Simulation summary

Formula, Case, Theory, Remark, "min. B-W interatomic distance, d_min [angstrom]", Bader charge of the B solute [e], Expansion normal to the boundary relative to the clean boundary [angstrom]
"B dopant at a symmetric tilt grain boundary in bcc W (Σ17, boundary plane (530), rotation axis [001])", "interstitial solute, areal density 3.42 nm⁻²", r²SCAN, the solute changed the boundary's structure, 2.30, -1.09, 0.10